Simulation summary

Sc₂Rh₆B(111) surface (Fm3̄m), 18.3 Å film by r2SCAN -> DOS within ~0.2 eV of E_F 0.768 states/eV per atom
MoGaO₄(110) surface (I4₁md), 9.2 Å film by r2SCAN -> surface energy per unit area 1.08 J/m^2